Computed values

With HSE, we obtain for a Sr_Hf center in monoclinic hafnia (No. 14) (charge -1, spin 1/2, about C1 symmetry, nucleus: O with 1 O at 2.09 Å and 4 Hf at 2.18 to 2.43 Å, 2.09 Å from the atom with the most spin) (remark: this charge is never the stable one) a ¹⁷O principal hyperfine coupling constant (smallest in magnitude) of -14.1 MHz, a ¹⁷O HFC principal value Aii (second largest in magnitude) of -15.1 MHz, a ¹⁷O principal hyperfine coupling constant (largest in magnitude) of -214 MHz and a core-polarisation term of the isotropic ¹⁷O HFCC of 56.8 MHz. Calculations on a Mn_Ti center in rutile titanium dioxide (charge -2, spin 5/2, about D2h symmetry, nucleus: O with 2 Ti at 1.85 to 1.88 Å and 1 Mn at 2.11 Å, 2.11 Å from the atom with the most spin, mean of 4 alike) with HSE yield a ¹⁷O principal hyperfine coupling constant (smallest in magnitude) of -6.08 MHz, a ¹⁷O HFC principal value Aii (second largest in magnitude) of -6.13 MHz, a ¹⁷O principal hyperfine coupling constant (largest in magnitude) of -8.50 MHz and a core-polarisation term of the isotropic ¹⁷O HFCC of 0.26 MHz.